RbKTl2Au4Te4 (C2/m) by HSE06 (remark: doubtful: it includes the strain energy of another functional's geometry) -> energy of mixing ΔE_mix (reference states: KTlAu2Te2 and RbTlAu2Te2, both in space group P-3m1) 1.338 meV/atom